Simulation summary

With PBE0-D3(BJ) on r²SCAN+rVV10 geometries, we obtain for the reaction Si-OH + HCl → Si-Cl + H2O of one molecule with one Si-OH bond in amorphous SiO2 with one OH group to six Si (modelled as Si36O75H6) (at one 1.62 Å bond picked for a low transition state, with the attacked Si bonded to 4 O, and the leaving O to 1 H and 1 Si at an angle of 118° to the bond) (remark: the glass is a bond-switching model; a higher saddle may lie on the way) a theoretical Γ-point band gap of the cell at the transition state of 6.92 eV. Calculations on the Σ41 (443)[1-10] symmetric tilt grain boundary in fcc Al with r2SCAN yield a largest cavity radius, center to nearest nucleus of 2.31 Å. With r²SCAN+rVV10, we obtain for beryllium-doped tetragonal Hf0.5Zr0.5O2 (space group P42/nmc) with Be on 9.38% of its cation sites and compensating vacancies on 4.69% of its O sites (unstressed, disorder represented by a single Zr15Hf14Be3O61 quasirandom cell) (remark: not checked against measurements; the tetragonal cell is distorted, and is tetragonal only on average) an isotropic aggregate bulk modulus, (KV + KR)/2 of 203 GPa and an isotropic aggregate shear modulus, (GV + GR)/2 of 62 GPa. Calculations on Ag at the Σ5 (210)[001] symmetric tilt grain boundary in fcc Rh (substituting for Rh, 6.19 solute atoms per nm²) with PBEsol + Landauer transport (remark: the same calculation in r2SCAN missed its lab check on pure metals' clean boundaries; may not be converged) yield a RA_doped − RA_clean of 0.229 fΩ m², an AR of 0.547 fΩ m², an average reflection probability R of 56.2 % and an areal Landauer conductance of 1.027 ×10¹⁵ S/m². Calculations on a Zn atom (bonded to 3 O; to 4 O without the defect; 2.70 Å from the defect) at an O vacancy holding one H (charge +1; as H on metal; the missing O was bonded to 2 In and 1 Zn; nearest metals In at 2.1 Å, In at 2.1 Å, Zn at 2.7 Å, Zn at 3.6 Å and Zn at 3.6 Å) in amorphous InGaZnO4 of low density (5.53 g/cm³) with LAK on r²SCAN geometries (remark: such values missed their lab check; a learned potential made the glass) yield a QCC C_Q for Zn-67 of 55.5 MHz. With HSE06 (relaxed in HSE06), we obtain for the +2 charge state of a peroxide created by self-trapping of holes in a-In-Ga-O (In-to-Ga ratio of 2 to 1) (on atoms within a few angstroms of one oxygen site at the valence band top, originally bonded to gallium at 1.86 and 1.87 Å and indium at 2.15 Å) (remark: a learned potential made the glass; not checked against measurements, and a related check on crystals missed; one site in one model) an E_CBM - E(2+/0) of 1.36 eV and an E(2+/0) - E_VBM of 1.23 eV. With HISS, we obtain for a Ga vacancy near the amorphous Al2O3/amorphous InGa3Zn2O8 interface (at a depth of 2.2 Å in amorphous InGa3Zn2O8 from interface 1) (remark: one site in one model; a metastable level in HSE06; the defect moves or rebonds away from this site; includes a wider rearrangement of the stack; the same calculation in HSE06 missed its lab check) a -1/-2 CTL referenced to the VBM of amorphous InGa3Zn2O8 of 2.58 eV. With r²SCAN+rVV10, we obtain for one Ru adatom on free-standing graphene with an isolated C vacancy at a biaxial tensile strain of 4% (as adsorbed) a Bader charge of Ru of 0.67 e, a Hirshfeld magnetic moment of Ru of 0.00 Bohr magnetons, a total magnetic moment of 0 Bohr magnetons and a closest Ru–C distance of 1.88 Å. Calculations on the reaction AsH2C(CH3)3(g) → AsHC(CH3)3* + H* (dissociative adsorption) at two bonded surface atoms (bare Si and bare Si) on otherwise hydrogen-covered silicon (110) surface (A = 1.25 nm² per surface cell) with r²SCAN+rVV10 yield a ΔZPE‡ (transition state minus adsorbed state) of -0.09 eV, a ZPE contribution to the saddle-point energy relative to the separated reactants of -0.05 eV, a ZPE correction to the adsorption energy of the unreacted adsorbed state of 0.04 eV and a ΔZPE of reaction (separated reactants → product) of 0.02 eV. Calculations on the aqueous equilibrium [NbO(C3H2O4)(OH)(H2O)2] ⇌ [NbO(C3H2O4)(OH)2(H2O)]⁻ + H⁺ (ligand, in any protonation state: malonate) with DLPNO-CCSD(T)/CBS//B3LYP-D4 plus ωB97M-V/SMD solvation with no outer waters and a literature proton hydration energy (remark: the same calculation in ωB97M-V/SMD missed its lab check; the method's mean absolute error on like measurements is 4.4 log units) yield an acid dissociation exponent at 25 °C of 0.0. Calculations on the etch step CH3F(g) → CH3 (on 1 O) + F (on 1 Sn) (CH3F breaking its C-F bond) on clean rutile SnO2(110) surface (simulation cell of 1.29 nm²) with r²SCAN+rVV10 (remark: sensitive to the slab's thickness) yield a scissile F–C bond length in the transition structure of 2.10 Å and a lower limit for the imaginary reaction-coordinate frequency of the activated complex of 501 cm-1. With transition-state theory on optB88-vdW//r²SCAN+rVV10, we obtain for the reaction Ru(tmm)(CO)3 → Ru(tmm)(CO)2* + CO* (Ru(tmm)(CO)3 = tricarbonyl(trimethylenemethane)ruthenium) at a full inhibitor layer of butanethiol (bound by BuSH → C4H9S* + ½ H2; 5.6 per nm²), less one molecule per cell, on clean TiN(100) (surface cell area 1.78 nm², p = 10 Pa) (remark: not checked against measurements; a structure isn't fully relaxed; an upper limit; from a constrained structure, not a true saddle; the final products' energy is unknown; the inhibitors move aside, over an unknown barrier; the reference layer relaxed to a lower form; the true top may be higher; with estimated vibrations) a log10(r_net / s⁻¹) per site at 150 °C, competing reactions neglected of -28.0, a log10(r_net / s⁻¹) per site at 250 °C, competing reactions neglected of -23.1 and a log10(r_net / s⁻¹) per site at 350 °C, competing reactions neglected of -19.7. With HISS, we obtain for Li_Zr in m-ZrO2 (total spin moment of 1 μB in the 0 charge state and 0 μB in the -1 charge state) (remark: such barriers missed their lab check, and real ones can be far lower) a classical electron trapping barrier from configuration-coordinate potential energy curves, defect charge 0 before capture of 0.98 eV and an Eb (Marcus), electron capture, q = 0 of 0.79 eV. Calculations on a freestanding (100)-oriented rutile TiO2 (P42/mnm) film 6 cation layers thick ((2×2) surface cell of 54 Å², 3 HCl adsorbed per side) with r²SCAN+rVV10 (remark: not checked against measurements) yield a γ_surf (mean of both faces, relative to the crystal and free HCl at 0 K) of 0.26 J/m2 and an adsorption energy per HCl relative to the bare film (negative if favorable) of -1.013 eV. With r2SCAN, we obtain for sigma-9 (221)[1-10] symmetric tilt grain boundary in bcc Mo containing N (1 solute atom per 0.89 nm²) (remark: not checked against measurements) a free-surface segregation energy of an interstitial solute in bulk molybdenum (Mo), solute at its post-cleavage position without relocation (negative if favourable) of -2.35 eV. Calculations on the reaction H(g) + H* → H2(g) (abstraction by a radical) at a surface Ge atom next to Ge on Si(001)-(2×1):H (A = 2.36 nm² per surface cell) with HSE06-D3(BJ)//r²SCAN+rVV10 with a CCSD(T) cluster correction (remark: not checked against measurements) yield a reaction energy from separated reactants to separated products of -1.40 eV, an energy change from separated reactants to products still adsorbed on the surface of -1.42 eV and an energy required to desorb the gaseous product of 0.03 eV. Calculations on the gas-phase reaction SiH3(OMe) → SiH2 + MeOH with ωB97M(2)//PBE0-D3(BJ) (remark: not checked against measurements) yield a one-step enthalpic barrier at 298 K of 320.6 kJ/mol. With r²SCAN + T-matrix and Boltzmann transport, we obtain for Ti_Hf in m-HfO2 (N_defect = 1E+20 cm-3, zero defect charge) (remark: this method missed its lab check; the host's anharmonic force constants fit less well than usual) a mean rate of pure mass-difference scattering of phonons by defects at 1.5 THz of 0.56 ns⁻¹, a mean rate of pure mass-difference scattering of phonons by defects at 2 THz of 1.8 ns⁻¹, a mean rate of pure mass-difference scattering of phonons by defects at 3 THz of 11 ns⁻¹, a mean rate of pure mass-difference scattering of phonons by defects at 4 THz of 35 ns⁻¹, a mean rate of pure mass-difference scattering of phonons by defects at 6 THz of 49 ns⁻¹ and a mean rate of pure mass-difference scattering of phonons by defects at 8 THz of 27 ns⁻¹. With LDA, we obtain for anatase TiO2:Hf (1 Hf_Ti per 8 f.u.) ((101) film at +2% biaxial strain, space group P1, the ideal anatase cell's axes) (remark: the same calculation in r2SCAN+rVV10 missed its lab check; the cell is polar, so this may be a frozen ferroelectric's response; r2SCAN+rVV10 missed a lab check of how strain shifts anatase's soft mode) a soft-mode frequency along the a axis of 122 cm-1, a soft-mode frequency along the b axis of 26 cm-1, a soft-mode wavenumber along c of 288 cm-1, a soft-mode fraction of the ionic dielectric tensor component ε_ion,aa of 0.13, a fractional soft-mode contribution to ε_ion along b of 0.64 and a soft-mode share of the c-axis lattice permittivity of 0.25. With r²SCAN ΔSCF, we obtain for O_i in 4H-SiC (P6_3mc) (4H polytype, charge 0, on the C site with 4 Si at 1.88 to 1.90 Å, atom: O with 1 C at 1.41 Å and 2 Si at 1.59 to 2.00 Å, part of the defect) (remark: such values missed their lab check) an O 1s core-level binding energy shift relative to substitutional O on the C site in charge state +2 of -2.25 eV, an initial-state component of the O 1s XPS chemical shift, referenced to oxygen substituting for carbon in the +2 charge state of -3.08 eV and an O 1s XPS shift due to final-state effects (referenced to oxygen substituting for carbon in the +2 charge state) of 0.83 eV. With PBEsol ΔSCF on r²SCAN+rVV10 geometries, we obtain for a surface Pt atom (bonded to 9 Pt, and to C of the adsorbate; 0.1 Å above the adsorbate-free surface's top heavy atom; one of 5 alike) beside the adsorbed product of the step Mo(CO)6 → Mo(CO)5* + CO* on bare Pt(111) (coverage 0.94 per nm²) (remark: its lab check passed, but had no case like this; the program warned about the relaxation's electronic state; the product may have lower forms) a Pt 4f7/2 core-level binding energy (CLBE, Fermi-level reference, aligned to one measured peak) of 71.13 eV and a Pt 4f7/2 binding energy shift relative to the substrate peak of 0.07 eV. Calculations on CaCuIn2 (Cmcm) (relaxed using the r2SCAN functional, a the shortest axis and b the longest) with r²SCAN + spin-orbit coupling yield an a-axis ρ₀λ figure of merit in the constant-mean-free-path approximation of 16.4 ×10⁻¹⁶ Ω m², a ρλ along the b axis at constant λ of 21.5 ×10⁻¹⁶ Ω m², a c-axis ρ₀λ figure of merit in the constant-mean-free-path approximation of 22.6 ×10⁻¹⁶ Ω m² and a resistivity × mean free path (constant MFP, based on direction-averaged conductivity) of 19.8 ×10⁻¹⁶ Ω m². Calculations on O in place of one Si atom in the top plane of the Mo/Si-terminated tetragonal MoSi2(110) surface (structural relaxation displaces oxygen from the site) with rev-vdW-DF2 (remark: this method missed its lab check on pure metals) yield an incorporation energy of O in place of Si (vs. gaseous H2O less H2 for O, crystalline Si for the removed atom) of 0.12 eV and a segregation energy E_seg with respect to the same type of site at a depth of 4.5 Å (negative if this site is favoured) of -3.41 eV. Calculations on ZrCl(NH2)⁻(g) → ZrCl⁻(g) + NH2(g) with ωB97M-V//ωB97X-D3(BJ) (remark: not checked against measurements) yield a ΔE_diss(0 K) of 4.36 eV.